Crystal, Space group, Method, Remark, Result
LiBiSe2, R-3m, r2SCAN meta-GGA, -, clamped-ion permittivity ε_∞ computed with the r2SCAN functional 10.75
ZnBe2N2, P-3m1, HSE06 hybrid DFT, -, "minimum vertical separation between the two lowest conduction bands near the CBM (HSE06, up to 5 eV) 1.64 eV"
Ca₅Si₄B₃₀, Pmma, r2SCAN meta-GGA, -, magnetization M 0.0 μB per atom
AgTaF₈, P-1, r2SCAN+rVV10, -, B_0 13 GPa
Ba₅Y₈Mn₄O₂₁, I4/m, r2SCAN+U, -, calculated density 5.86 g/cm^3; decomposition energy (negative if stable) -1 meV atom⁻¹
wurtzite BeS, -, HSE06 hybrid DFT, -, calculated E_g (direct) 6.24 eV
MnGeO4, Pnma, HSE06 hybrid DFT, -, calculated bandgap 3.3 eV
WB2, R-3m, DFT (PBEsol), -, E_form -0.4 eV/atom
Ca₁₀Al₃Ti₄Ta₃Si₁₀O₅₀, P-1, r2SCAN meta-GGA, -, atomic volume 11 Å3/atom
Ta₄HgC₂PS₂, P-6m2, r2SCAN meta-GGA, -, calculated density 10.25 g/cm^3; decomposition energy (negative if stable) 12 meV atom⁻¹; crystal binding energy relative to isolated atoms 6.55 eV/atom; DOS(E_F) 0.29 per eV per atom
LaAl₂As₃ (100), Cmc2₁, r2SCAN meta-GGA, perhaps lowered by a distortion, surface energy σ 0.6 J m-2
LiNbO3-type ZnSnO₃, -, r2SCAN meta-GGA, -, E_form -1.7 eV/atom